Calculated properties

| compound | symmetry | system | theory | remark | result | observed |
|---|---|---|---|---|---|---|
| MoNiCuIr | Pmmm, orthorhombic | - | PBEsol | - | theoretical density 13.27 g/cc; average nearest-neighbor distance 2.607 angstrom; lattice constant a 3.646 angstrom; unit-cell parameter b 3.728 angstrom; c 3.779 angstrom; avg. distance from Ir to its 12 NNs 2.629 angstrom | - |
| orthorhombic tin monosulfide | Pnma, orthorhombic | - | B3PW91 | - | calculated energy band gap 1.7 eV | band gap = 1.1 eV (herzenbergite, indirect) |
| TiSnO$_{4}$ | Cmmm, orthorhombic | 1 + 1 superlattice | MACE-MPA-0 (machine-learned potential) | - | cell volume per atom 12 Å³ per atom | - |
| InGaS2 | - | sheet | rev-vdW-DF2 | - | formation energy per atom -0.6 eV/atom | - |
| Co$_{2}$NiPdGeSi$_{3}$ | Pm, monoclinic | 1 + 1 superlattice | LDA | - | DOS near E$_{F}$ (about ±0.4 eV) 0.334 states/eV per atom | - |
| TaWMo$_{2}$P$_{4}$ | Pmm2, orthorhombic | - | SevenNet-l3i5 (machine-learned potential) | - | formation energy per atom -0.7 eV/atom | - |
| ZrSeTe | - | atomically thin sheet, two layers, turned 180°, Te over a hollow | PBE | doubtful | electron affinity (EA) 5.1 eV | - |
| BaPtAl | P-6m2 | - | r2SCAN | - | calculated energy band gap 0.0 eV | - |
| MoSeS | Pm | 1 + 1 superlattice | PBE+D3(BJ) | - | avg. distance from S to its 3 NNs 2.402 angstrom; avg. distance from Se to its 3 NNs 2.525 angstrom | - |
| LiMg | P-6m2 | 1 + 1 superlattice | MEAM (force field) | - | cell volume per atom 21 Å³ per atom | - |
| WMoSe$_{2}$S$_{2}$ | P$\bar{6}$m2, hexagonal | 4 + 4 superlattice | LDA | - | formation energy per atom -0.9 eV/atom | - |
| NaLiMgGeO4 | C2/m | 2 + 2 superlattice | mBJ | doubtful | harmonic mean of the directional hole effective masses 1.671 m₀ | - |
| In$_{2}$AsSb | P$\bar{4}$m2, tetragonal | - | PBE | - | formation energy per atom -0.2 eV/atom | - |
| Ba$_{2}$ZrTiO$_{6}$ | Pmm2, orthorhombic | - | rigid-ion Morse (force field) | doubtful | cell volume per atom 14 Å³ per atom | - |
| MgFeS$_{2}$O$_{8}$ | C2/m, monoclinic | 1 + 1 superlattice | PBE | - | theoretical density 3.213 g/cc; average nearest-neighbor distance 1.574 angstrom; lattice constant a 8.056 angstrom; unit-cell parameter b 5.268 angstrom; c 6.635 angstrom; β angle of the conventional unit cell 91.59 ° | - |
| Cd$_{4}$S$_{2}$TeSe | Pm, monoclinic | 1 + 1 superlattice | WC | doubtful: the gap is so narrow that the bands may be inverted | electron band mass 0.06 m₀ | - |
| HfTiC$_{2}$ | P$\bar{6}$m2, hexagonal | - | LDA | - | formation energy per atom -0.8 eV/atom | - |
| FePtNi$_{2}$ | P2/m, monoclinic | - | PBEsol | - | magnetic moment per atom 1.1 μB per atom | - |
| Sb2Se3 | - | sheet, two layers, turned 180°, Se over Se | PBE+D3(BJ) | - | electron affinity (EA) 4.8 eV | - |
| SnGeSSe | Pm | - | LDA | - | harmonic mean of the directional hole effective masses 0.323 m₀ | - |
| Cd2STe | P-4m2 | - | PBEsol | - | formation energy per atom -0.5 eV/atom | - |
| HfZrPd$_{2}$Sn$_{2}$ | P$\bar{4}$m2, tetragonal | 2 + 2 superlattice | PET-OMat-S (machine-learned potential) | - | formation energy per atom -0.8 eV/atom | - |
| Co2Ir2NiCu3 | P2 | 1 + 1 superlattice | PBE | - | theoretical density 12.60 g/cc; average nearest-neighbor distance 2.554 angstrom; lattice constant a 4.520 angstrom; unit-cell parameter b 5.150 angstrom; c 4.549 angstrom; β angle of the conventional unit cell 110.7 ° | - |
| Sr6SnGeO2 | P4/mmm | 1 + 1 superlattice | PBE | doubtful: it includes the strain energy of another functional's geometry | formation energy per atom -1.4 eV/atom | - |
| KLaHfTiO$_{6}$ | Pm, monoclinic | 1 + 1 superlattice | PBEsol | - | cell volume per atom 13 Å³ per atom | - |
| SnBiSbS4 | - | sheet, two layers, turned 180°, S over a deeper S | LDA | doubtful | electron affinity (EA) 5.4 eV | - |
| Ni$_{6}$FePt | R$\bar{3}$m, rhombohedral | 2 + 2 superlattice | PBE | - | formation energy per atom -0.1 eV/atom | - |
| TiZrN$_{2}$ | P$\bar{6}$m2, hexagonal | - | PBEsol | - | cell volume per atom 11 Å³ per atom | - |
| InSe | - | sheet, two layers, turned 180°, Se over a hollow | HSEsol | - | calculated direct gap E$_{g}$,dir 1.699 eV | - |
| In2SeS | - | sheet, two layers, turned 180°, Se over a hollow | PBE+D3(BJ) | doubtful | electron affinity (EA) 4.9 eV | - |
| Hg2Zn2SeSTe2 | P3m1 | (2+2) SL | PBEsol | - | formation energy per atom -0.3 eV/atom | - |
| AlIn$_{2}$GaN$_{4}$ | Cm, monoclinic | 1 + 1 superlattice | PBE | - | cell volume per atom 13 Å³ per atom | - |